Computed values

[HSE] BaY [P-3m1]: computed band gap = 0.00 eV
[SCAN] MgYPt₂Si₂ [P3̄m1, trigonal]: computed band gap = 0.00 eV